DFT results

When the (110) surface of half-Heusler ScNiBi (F-43m) (10.9 Å film) is calculated with HSE06, the electron affinity is 3.54 eV.
We ran PET-OMat-S (machine-learned potential) on a (010) slab of Rb2HOBr (#11) (8.8 Å thick film) and found that its surface energy is 0.19 J/m2.
We ran r2SCAN on Ba2AlSnAs (#11) and found that its formation energy is -0.92 eV/atom.
We ran PBEsol on the P_Mg defect (site 1 of 2) in β-MgMoO4 (P doping level: 12.5%) and found that its net spin moment of the cell is 1 μB.
When the Au_Si defect in 1T-SiTe2 (Au doping level: 11.1%) is calculated with rVV10, the density of states within about 0.4 eV of the Fermi level is 0.486 states/eV per atom.
When Zr substituting for Sc (11-fold site) in Sc4TeSe (P21/m) (1 in 16) is calculated with PBEsol, the lattice constant a is 6.186 Å, the lattice constant b is 5.714 Å, the lattice constant c is 7.555 Å, the mean distance from the doped site to its 11 nearest neighbours is 3.037 Å and the change in volume per atom is -0.066 %.
When Sn substituting for Sb in ScHfSb (P4/nmm) (1 in 8) is calculated with HSE06, the density of states within about 0.4 eV of the Fermi level is 0.573 states/eV per atom.
We ran r2SCAN+rVV10 on the neutral Si_Fe defect (14-fold site) in Fe12B5Si (#71) (pure-element reservoirs, 36-atom supercell) (remark: doubtful: it includes the strain energy of another functional's geometry) and found that its formation energy is 1.01 eV.
We ran PBEsol on the Cd_Pd defect (next to 2 Al, 7 Pd and 4 Sc) in Sc2Pd5Al (#55) (substitution level 1/20) and found that its density of states within about 0.4 eV of the Fermi level is 0.547 states/eV per atom.
We ran PBEsol on Sc3Cu3SiGe2 (#189) (remark: without LO-TO splitting) and found that its highest zone-center phonon frequency is 312 cm-1.
We ran r2SCAN on Na2MgSnSe4 (#82) and found that its mean electron effective mass is 0.31 m_e.
We ran WC on a (001) slab of Pb2CdTe3 (#71) (19.9 Å thick film) and found that its ionization energy is 4.47 eV.
When the neutral v_O defect in LaCu2O4 (#88) (pure-element reservoirs, 28-atom supercell) is calculated with MACE-MPA-0 (machine-learned potential), the formation energy is 2.35 eV.
We ran HSE06 on the neutral v_Pd defect in Li2PdSb (#216) (pure-element reservoirs, 32-atom supercell) (remark: doubtful: it includes the strain energy of another functional's geometry) and found that its formation energy is 1.86 eV.
We ran PBEsol on Sc5Sb4Bi (#71) and found that its formation energy is -0.94 eV/atom.
When MgPt3 (Pm-3m) is calculated with LDA, the density of states within about 0.2 eV of the Fermi level is 0.904 states/eV per atom and the mean Fermi velocity is 4.361 10⁵ m/s.
When the Te_As defect (site 2 of 3) in ordered Ga0.8Al0.2P0.4As0.6 (#44) (substitution level 1/15) is calculated with PBEsol (remark: doubtful), the substitution energy is 0.99 eV.
When the Cd_In defect (site 2 of 2) in Mg12PtIn3 (#123) (substitution level 1/6) is calculated with rMS-RPBEl, the density of states within about 0.4 eV of the Fermi level is 0.408 states/eV per atom.
We ran HSE06 on a (001) slab of Pd2AuCu2 (#12) (4.3 Å thick film) and found that its work function is 4.65 eV.
We ran r2SCAN on the neutral v_Ge defect (site 2 of 3) in ordered Sn0.5Ge0.5Te (#5) (36-site supercell) and found that its mean outward shift of the defect site's first shell of neighbours is 0.097 Å and its largest shift of a host atom is 0.206 Å.
We ran HSE06 on a (001)-oriented film of GeO2 (thickness ≈ 10 Å, S substituted for the outermost O) and found that its computed band gap is 3.50 eV.
We ran LDA on HfTe4 (#124) and found that its density of states within about 0.4 eV of the Fermi level is 0.280 states/eV per atom.
We ran WC on a (10-10) slab of Cs2SrMnBr6 (#164) (20.0 Å thick film) and found that its electron affinity is 2.74 eV.
When a (11-20) slab of Cs2Rb2HgBi2 (#166) (6.4 Å thick film) is calculated with HSE06, the mean distance to the nearest neighbour is 3.289 Å, the distance between the film's outermost nuclei is 3.610 Å and the shortest distance between two atoms is 2.765 Å.
We ran r2SCAN+D3(BJ) on the C_N defect in Ba2NH (#160) (substitution level 1/7) (remark: doubtful: it includes the strain energy of another functional's geometry) and found that its substitution energy is 3.75 eV.
When a (100) slab of Zr2AgAl2 (#127) (6.6 Å thick film) is calculated with r2SCAN, the mean distance to the nearest neighbour is 2.676 Å, the distance between the film's outermost nuclei is 5.329 Å and the shortest distance between two atoms is 2.553 Å.
We ran AM05 on a (11-20) slab of Co3Cu (#166) (4.9 Å thick film) and found that its density of states within about 0.2 eV of the Fermi level is 1.029 states/eV per atom and its largest spin moment on one atom is 1.828 μB.
When the Al_Ga defect (site 3 of 4) in Ga6PSb5 (#25) (substitution level 1/24) is calculated with SOGGA11 (remark: doubtful: it includes the strain energy of another functional's geometry), the substitution energy is -0.38 eV.
We ran PBEsol on In3GaAs4 (Amm2) and found that its volume is 28.3 Å³/atom.
When As substituting for V in WV2O6 (P42/mnm) (1 in 8) is calculated with r2SCAN+D3(BJ)-ATM (remark: doubtful: it includes the strain energy of another functional's geometry), the substitution energy is 4.70 eV.
We ran LDA on Nb4Rh (#166) and found that its density of states within about 0.2 eV of the Fermi level is 0.887 states/eV per atom.
When the Pt_Pd defect (4-fold site) in Pd3Te4 (#141) (substitution level 1/12) is calculated with AM05 (remark: doubtful: it includes the strain energy of another functional's geometry), the substitution energy is 0.17 eV.